Calculated properties

Task: estimate the HSE06+D3(BJ) result for ordered Hf0.25Ti0.25Zr0.5Se2 [C2, #5].
Answer: calculated E_gap 0.74 eV

Task: estimate the HSE12s result for HfZrVSe6 [R3].
Answer: calculated E_gap 0.00 eV

Q: What does DD-r²SCANH give for C4HN5 [P21/c] (+1.6% biaxial strain in the (010) plane)?
A: The calculated E_gap is 7.00 eV.

Task: estimate the HSE06 hybrid DFT result for Hf4SnS4Se6 [P3m1] (+3% uniaxial strain along [1-100]).
Answer: calculated E_gap 0.98 eV

Q: What does HSE06 hybrid DFT give for Hf2NbVO8F2 [Cm, #8] (at 4 gigapascals)?
A: The calculated E_gap is 4.62 eV.

Task: estimate the HSE06 hybrid DFT result for SrPdSb2O6 [R3, #146].
Answer: calculated E_gap 1.51 eV

Q: What does DFT-LDA give for ZrSnTe4 [Cmc2_1, #36]?
A: The calculated E_gap is 0.15 eV.

Task: estimate the PBEsol+DMFT result for Ag2FeCuP2O8 [P-4, #81] (+3% strain applied along the [001] axis).
Answer: calculated E_gap 2.62 eV

Task: estimate the r²SCAN+D3(BJ) result for C12H12Cl4AgN2 [P-1, #2] (remark: doubtful: a missing or small moment may come from starting with too little spin, or none).
Answer: calculated E_gap 0.00 eV

Task: estimate the DFT (PBEsol) result for Na2LiCu3C6 [R32, #155] (constrained to the Na2LiAu3C6 lattice).
Answer: calculated E_gap 1.73 eV

Task: estimate the HSE06 hybrid DFT result for Sc6Ru3Rh2 [Immm, #71].
Answer: calculated E_gap 0.00 eV

Q: What does HSE06 hybrid DFT give for Hf3Ru3GeSi2 [P-62m, #189]?
A: The calculated E_gap is 0.00 eV.